germanium dangling bond with three silicon neighbors near the interface between SiO2 and relaxed Si0.75Ge0.25(001), 0.5 Å into the Si0.75Ge0.25 from interface 2, total charge 0, reaction: Ge• + HF → Ge-F + H
functional: DFT-r2SCAN
remark: one path at one site in one model; not checked against measurements
reaction energy from isolated reactants to isolated products: 1.10 eV

dangling bond on a silicon atom with two Si and one O nearest neighbors, in the vicinity of the Al2O3/Si(001) interface, 0.6 Å into the Si from interface 2, the lower (001) face of Si against Al2O3, total charge 0, reaction: Si• + HCl → Si-Cl + H
functional: HISS
remark: one path at one site in one model; an end point may not be fully relaxed; not checked against measurements
reaction energy from isolated reactants to isolated products: 0.31 eV

Ge3≡Ge• dangling bond near the SiO2/Ge(001) interface, 0.7 Å into the Ge from interface 1, total charge 0, reaction: Ge• + HF → Ge-F + H
functional: RPBE
remark: one path at one site in one model; an end point may not be fully relaxed; not checked against measurements
reaction energy from isolated reactants to isolated products: 1.68 eV

nitrided-SiO2/Si(001), Si dangling bond (backed by three Si, a centre of the Pb family) near the interface, 1.0 Å into the Si from interface 1, total charge 0, reaction: Si• + H2 → Si-H + H
functional: LC-ωPBE
remark: one path at one site in one model; the same calculation in HSE06 missed its lab check
reaction energy from isolated reactants to isolated products: 1.20 eV